cubic RhAl [Pm-3m], Pt impurity, element-rich limits at μ_i = μ_i(pure element) or where a vacancy formation energy reaches zero, other compounds neglected by DFT-r2SCAN (remark: this method missed its lab check; this route is in doubt) → Q (V_Rh mechanism, equilibrium, Rh-rich, from the most stable site) 5.30 eV, equilibrium E_a for Al-vacancy-assisted diffusion from the ground-state site, Rh-rich 2.68 eV, equilibrium E_a for Rh-vacancy-assisted diffusion from the ground-state site, Al-rich 3.40 eV, Q (V_Al mechanism, equilibrium, Al-rich, from the most stable site) 7.91 eV